crystal	method	remark	harmonic free energy of adsorption at 10 Pa (200 °C) [eV]	harmonic free energy of adsorption at 10 Pa (300 °C) [eV]	harmonic free energy of adsorption at 10 Pa (400 °C) [eV]
Al(CH3CH(CH2)CH3)3 adsorbed on Al-terminated NiAl(100)	r2SCAN+rVV10//rev-vdW-DF2	the same calculation in rev-vdW-DF2 missed its lab check on binding energies; some starts fell apart, so it may be short-lived	-0.46	-0.15	0.15
CH2CCHNH2 adsorbed on Al/Cu-terminated θ-CuAl2(101)	RPBE//rev-vdW-DF2	the same calculation in rev-vdW-DF2 missed its lab check on binding energies	0.35	0.65	0.95
C2H4 adsorbed on Ir(100)	RPBE//rev-vdW-DF2	the same calculation in rev-vdW-DF2 missed its lab check on binding energies	0.31	0.55	0.80
Ni(PF<sub>3</sub>)<sub>4</sub> on Al-terminated Ni<sub>2</sub>Al<sub>3</sub>(10-11)	rev-vdW-DF2	this method missed its lab check on binding energies	0.80	1.06	1.32